{"formula": "hexagonal AuAg3 intermetallic", "sg": "P6_3/mmc", "xc": "r2SCAN meta-GGA", "remark": "doubtful: it includes the strain energy of another functional's geometry", "energy relative to the R-3m structure [meV/atom]": -20.35}
{"formula": "TiZrO4", "sg": "Cmmm", "xc": "r2SCAN meta-GGA", "remark": "doubtful: it includes the strain energy of another functional's geometry", "energy relative to the R-3m structure [meV/atom]": -119.8}
{"formula": "2H-SiGe", "xc": "GFN1-xTB (tight binding)", "energy relative to the R-3m structure [meV/atom]": 31.76}
{"formula": "monoclinic hafnium tin oxide HfSnO4", "sg": "P2_1/c", "xc": "DFT (PBE)", "energy relative to the R-3m structure [meV/atom]": -111.3}
{"formula": "tetragonal magnesium zinc oxide Mg3ZnO4", "sg": "P4/mmm", "xc": "revPBE+U", "energy relative to the R-3m structure [meV/atom]": -2.77}
{"formula": "tetragonal cadmium(II) chloride (CdCl2)", "sg": "P-4m2", "xc": "DFT-LDA", "energy relative to the R-3m structure [meV/atom]": 104.4}
{"formula": "tetragonal copper iron selenide (CuFeSe2)", "sg": "P-42m", "xc": "PET-OMat-S (machine-learned potential)", "remark": "not the ground state", "energy relative to the R-3m structure [meV/atom]": -110.0}
{"formula": "NiCl2", "sg": "Fm-3m", "xc": "r2SCAN meta-GGA", "remark": "doubtful: it includes the strain energy of another functional's geometry", "energy relative to the R-3m structure [meV/atom]": 765.3}
{"formula": "CaC2-II", "sg": "C2/c", "xc": "r2SCAN meta-GGA", "energy relative to the R-3m structure [meV/atom]": -52.08}
{"formula": "diaspore-type ScHO2", "xc": "DFT-LDA", "remark": "doubtful: it includes the strain energy of another functional's geometry", "energy relative to the R-3m structure [meV/atom]": -22.48}
{"formula": "monoclinic indium (In)", "sg": "C2/m", "xc": "r2SCAN meta-GGA", "remark": "doubtful: it includes the strain energy of another functional's geometry", "energy relative to the R-3m structure [meV/atom]": 4.52}
{"formula": "wurtzite gallium(III) phosphide", "sg": "P6_3mc", "xc": "PET-MAD-S 1.6 (machine-learned potential)", "energy relative to the R-3m structure [meV/atom]": -123.0}
{"formula": "monoclinic diindium tritelluride (In2Te3)", "sg": "C2/m", "xc": "PBE+D3(BJ)", "energy relative to the R-3m structure [meV/atom]": 48.06}
{"formula": "tetragonal titanium tantalum nitride TiTaN2", "sg": "P4/mmm", "xc": "PET-OMAD-S (machine-learned potential)", "energy relative to the R-3m structure [meV/atom]": 6.77}
{"formula": "NaCoO2", "sg": "R3m", "xc": "MACE-MPA-0 (machine-learned potential)", "energy relative to the R-3m structure [meV/atom]": 23.17}
{"formula": "cubic antimony (Sb)", "sg": "Pm-3m", "case": "Pm-3m starting model", "xc": "rev-vdW-DF2", "energy relative to the R-3m structure [meV/atom]": 0.00}
{"formula": "orthorhombic HZO (HfZrO4)", "sg": "Cmmm", "xc": "vdW-DF-cx", "remark": "doubtful: it includes the strain energy of another functional's geometry", "energy relative to the R-3m structure [meV/atom]": 17.18}
{"formula": "tetragonal GST124 (GeSb2Te4)", "sg": "I-4m2", "xc": "LDA (VWN)", "remark": "doubtful: it includes the strain energy of another functional's geometry", "energy relative to the R-3m structure [meV/atom]": 12.62}
{"formula": "hexagonal titanium(II) sulfide (TiS)", "sg": "P6_3/mmc", "xc": "BLYP", "remark": "doubtful: it includes the strain energy of another functional's geometry", "energy relative to the R-3m structure [meV/atom]": -52.44}
{"formula": "h-MgO", "sg": "P63/mmc", "xc": "rigid-ion Morse (force field)", "energy relative to the R-3m structure [meV/atom]": 40.44}
{"formula": "Cd2SeTe", "sg": "P3m1", "xc": "BLYP", "energy relative to the R-3m structure [meV/atom]": -204.4}
{"formula": "SiSn", "sg": "Fm-3m", "xc": "SCAN", "remark": "doubtful: it includes the strain energy of another functional's geometry", "energy relative to the R-3m structure [meV/atom]": 213.9}
{"formula": "L12 Ni3Fe", "sg": "Pm-3m", "xc": "r2SCAN meta-GGA", "remark": "doubtful: it includes the strain energy of another functional's geometry", "energy relative to the R-3m structure [meV/atom]": -118.2}
{"formula": "cubic gallium(II) sulfide (GaS)", "sg": "Fm-3m", "xc": "DFT-LDA", "remark": "doubtful: it includes the strain energy of another functional's geometry", "energy relative to the R-3m structure [meV/atom]": 179.5}